- monoclinic Cs₂ZrI₄Br₂ (space group C2/m): r²SCAN+rVV10 energy separation between the two highest valence bands 0.06 eV
- monoclinic Ti₃Ni₂Ir₂ (space group C2/m): r²SCAN stiffness matrix element C44 109 GPa, stiffness matrix element C55 73.4 GPa, stiffness matrix element C66 96.7 GPa, stiffness matrix element C15 -21.9 GPa, stiffness matrix element C25 15.4 GPa, stiffness matrix element C35 29.1 GPa
- orthorhombic NaCa₂GaF₈ (space group Cmmm): r²SCAN ⟨q_Bader⟩(Na) 0.91 e, ⟨q_Bader⟩(Ca) 1.69 e, ⟨q_Bader⟩(Ga) 2.21 e, ⟨q_Bader⟩(F) -0.81 e
- tetragonal NaZnP (space group P4/nmm): r²SCAN ⟨q_Bader⟩(Na) 0.83 e, ⟨q_Bader⟩(Zn) 0.58 e, ⟨q_Bader⟩(P) -1.41 e